| Formula | Case | Theory | Remark | Gain of s electrons in the atom's sphere (relative to the same atom without the defect) |
|---|---|---|---|---|
| amorphous InGaZnO4 (cooled at 3 K/ps) | In atom (with a share of the trapped electrons; neighbours O at 2.07, 2.14, 2.20, 2.28 and 2.43 Å; nearest metal In at 2.85 Å; 1.89 Å from the defect) at an O vacancy holding one H (charge -1; as H on metal; the missing O was bonded to 3 In; nearest metals In at 1.9 Å, In at 1.9 Å, In at 2.0 Å, Zn at 2.9 Å and Ga at 3.5 Å) | DFT (r2SCAN) | a learned potential made the glass; metals trap two of the electrons, and in HSE06 such forms are almost never as stable as charge +1; includes a lasting rearrangement of the glass | 0.07 |